Simulation summary

Within PBEsol+D3(BJ), PbCd5S3Se3 [P3m1] is found to have a CBM effective mass of 0.20 m0.
Hf2SrBaO6 [R3m] was studied in BEEF-vdW (remark: doubtful), where its E_form equals -3.46 eV/atom.
Pt3Ta [I4/mmm] was studied in DFT-HSE06, where its density of electronic states g(E) within roughly 0.2 eV on either side of the Fermi level equals 0.229 states/eV per atom, its polycrystalline shear modulus in the Voigt-Reuss-Hill approximation equals 121.2 GPa, its VRH Young's modulus equals 318.7 GPa, its elastic modulus C11 equals 407.2 GPa, its elastic modulus C12 equals 257.1 GPa and its elastic modulus C13 equals 214.1 GPa.
Within PET-OMAD-S (machine-learned potential), In5Te6 [C2/m] is found to have a polycrystalline shear modulus in the Voigt-Reuss-Hill approximation of 18.56 GPa, a VRH Young's modulus of 47.11 GPa, a ν_VRH of 0.269, a vL (polycrystal) of 2.950 km s⁻¹, a polycrystalline transverse sound velocity of 1.658 km s⁻¹ and a ΘD (elastic) of 176.9 K.